First-principles data

formula; case; functional; remark; result
a-SiO2 between two TiN(001) contacts (1.7 extra O/nm²); "N atom (bonded to 6 Ti at 2.01 to 2.13 Å; 3.0 Å from the defect's centre; 4.2 Å into the electrode from the electrode's outer plane) at an N vacancy (4.2 Å into the electrode from the electrode's outer plane) in a stack"; r2SCAN ΔSCF; "atoms' shifts narrowly missed their lab check; one small model of the interface"; core-level N 1s binding-energy shift (relative to the same atom without the defect) 0.11 eV
(101)-oriented α-cristobalite SiO2 with a single-silanol surface concentration of 4.9 × 10¹⁴ cm⁻²; "Cl atom (bonded to Hf; accepting an H bond from O; Cl-Hf 2.37 Å; one of 2 alike) of intact adsorbed HfCl4, coverage 0.61 per nm²"; PBEsol ΔSCF on r2SCAN+rVV10 geometries; not checked against measurements; core-level Cl 2p3/2 binding-energy shift (relative to Cl bonded to Hf in gaseous HfCl4) -1.30 eV
subsurface O interstitial in NiSi(111) (Ni/Si termination); axes b < a < c, the most weakly bound atom of an adsorbed layer of 10.4 O atoms/nm² (8 per cell), with the others left on the surface, most stable site 2.15 to 4.3 Å deep; rev-vdW-DF2; "this method missed its lab check on pure metals; the layer reconstructs the surface, and other reconstructions may be lower"; energy relative to O on the surface 2.43 eV
CH3NCC(CH2)O* on the Ni-terminated δ-Ni2Si(100) surface (axes b < a < c); -; r2SCAN+rVV10//rev-vdW-DF2; the same calculation in rev-vdW-DF2 missed its lab check; formation energy (against CH4(g), H2O(g), NH3(g) and H2(g)) 5.18 eV
gas-phase reaction Ge(OMe)4 + NH3 → Ge(NH2)(OMe)3 + MeOH; -; PBE0-D3(BJ); "not checked against measurements; the barrier from the reactants' complex may be much higher"; "activation enthalpy at 298 K (one step, from separated reactants) 58.5 kJ/mol; activation entropy at 298 K and 1 bar (one step, from separated reactants) -163 J/(mol K)"
polar o-phase (Pca21) HfO2 (110) film with 8 layers of metal ions and vacuum on both sides; polar axis c, with 1 × (3 O replaced by 2 N) on each face per 36 Å² cell; r2SCAN+rVV10; not checked against measurements; "spacing between cation layers 1 and 2 (counted from the surface, mean of both faces) 1.334 Å; spacing between cation layers 2 and 3 (counted from the surface, mean of both faces) 2.097 Å; spacing between cation layers 3 and 4 (counted from the surface, mean of both faces) 1.577 Å; spacing between cation layers 4 and 5 (counted from the surface, mean of both faces) 2.046 Å"
amorphous Ga-Zn oxide (Ga:Zn = 1:1); "O atom (of a hydroxyl; neighbours Ga at 1.88 Å (which has 4 O), Zn at 2.07 Å (5 O), Zn at 2.27 Å (5 O); H at 1.001 Å; 1.0 Å from the defect) at interstitial H (charge +1; as a hydroxyl; nearest metals Ga at 2.2 Å, Zn at 2.4 Å, Zn at 2.5 Å, Zn at 2.6 Å and Ga at 2.7 Å)"; r2SCAN ΔSCF; "a learned potential made the glass; without the cell's charged background, about 0.2 eV higher per unit of positive charge"; core-level O 1s binding-energy shift (relative to its element's mean in the defect-free film) 1.88 eV
bare CoSi2(111), ending in a Si-Co-Si trilayer; "Ge atom (in GeH2; bonded to 2 H, and to Co and Si of the surface) of reacted GeH4 (split into GeH2 (on Co and Si) and 2 × H (on Si)), coverage 0.91 per nm²"; RPBE ΔSCF on r2SCAN+rVV10 geometries; "its lab check passed, but had no case like this; a 3p hole stands in for the 3d one; other products may be lower"; core-level Ge 3d5/2 binding energy (from the Fermi level, calibrated to one measured line) 29.68 eV
Si(OEt)4 adsorbed on amorphous InGaZnO4 with 6.9 OH per nm²; coverage 0.86 per nm², intact; r2SCAN+rVV10; "partly dissociated, with a bond stretched by over 18%; one small patch, and a learned potential made the glass; the surface is metastable, as it has a lower form; a bond of the surface opens"; "deformation energy of the surface 1.99 eV; deformation energy of the adsorbate 3.88 eV; interaction energy of the deformed adsorbate and surface -7.57 eV; nonlocal dispersion term of the adsorption energy -0.81 eV"
the gas-phase dissociative ionization e⁻ + GaHEt → GaH⁺ + C2H5 + 2 e⁻; -; CCSD(T)//ωB97X-D3(BJ); not checked against measurements; thermochemical threshold energy at 0 K 9.74 eV
shorted MIM structure with TiC(001) plates and a (001)-oriented P4mm KNbO3 insulator; 16 cation planes thick, ending in NbO2 below and KO above, rock-salt TiC strained to fit the film, abrupt single-domain model; LDA on r2SCAN+rVV10 geometries; "not checked against measurements; the electrode is strained by up to 8.1%; sensitive to the k-mesh; carriers spilled into the film in r2SCAN+rVV10, so barriers and fields reflect a pinned band edge, not the interface; such voltages were far off in lab checks, mostly with the wrong sign"; built-in voltage (top electron barrier minus bottom, at zero displacement field) 0.12 V
dissociative ionization of gaseous CHBr3 into CBr3 + H⁺ + 2 e⁻ by electron impact; -; PBE0-D3(BJ)//ωB97X-D3(BJ); -; thermochemical threshold energy at 0 K 17.42 eV